Simulation summary

According to PBEsol, the Pt2Ni (100) surface in I4/mmm (4.1 Å film) has a net magnetic moment of 0.6 μB per atom. According to HSE06, a neutral O_{i} center in Tl2SeI4 in I4/mmm (28-atom cell) has a calculated widest gap near the Fermi level of 1.852 eV and a calculated gap between filled and empty levels of 1.852 eV. According to PET-OMAD-S (machine-learned potential), a neutral P vacancy (site 1 of 6) in InGa4AlP6 in Pmm2 (24-atom cell, from the pure elements) has a formation energy of 2.8 eV. At the r2SCAN level, a Cu_{Ni} center in RuCoNi in I4mm (1 in 9) shows a density of states within about 0.4 eV of the Fermi level of 1.120 states/eV per atom, a spin polarisation near the Fermi level of -19.32 %, a net spin moment of the cell of 28.91 μB and a largest spin moment on one atom of 2.011 μB. At the PBEsol level, Fe13Ga3 in Amm2 shows a density of states within about 0.4 eV of the Fermi level of 0.890 states/eV per atom, a spin polarisation near the Fermi level of -18.38 % and a largest spin moment on one atom of 2.365 μB. According to r2SCAN, a Ga_{Al} center in HfTiPd4Al2 in P-6m2 (1 in 8) has a lattice constant a of 4.238 Å, a lattice constant c of 8.385 Å, a mean distance from the doped site to its 6 nearest neighbours of 2.564 Å and a change in volume per atom of 0.006 %. At the rMS-RPBEl level, MoCo3Ge4 in R3 (remark: doubtful: it includes the strain energy of another functional's geometry) shows a formation energy of -0.2 eV per atom. At the WC level, the Sr4In2Ga (10-11) surface in R-3m (9.5 Å film) shows a work function of 2.7 eV.